| Crystal | System | Functional | Remark | E_sol vs. TiO2 (rutile, consumed) and ZrO2 (monoclinic, released) [eV per Ti] | Unsigned change in vacuum-level step relative to the undoped film [eV] |
|---|---|---|---|---|---|
| antipolar o-ZrO2 (001) film (Pbca, freestanding, 6 cation layers thick) | indexed on a 10.1 × 5.3 × 5.1 Å cell, clean surfaces, 1 Ti substituting for Zr per 53 Å² cell, dopants in the central layers | LDA on r2SCAN+rVV10 geometries | not checked against measurements | 0.514 | 0.03 |